We ran GGA-PBE on β-molybdenum diboride and found that its E_form is -0.4 eV atom⁻¹. As measured, MoB2 (hexagonal, P6/mmm) has a formation enthalpy of -96.3 kJ/mol (298 K). When BaSrZrTiO6 (F-43m) is calculated with r²SCAN, the E_form is -3.5 eV atom⁻¹.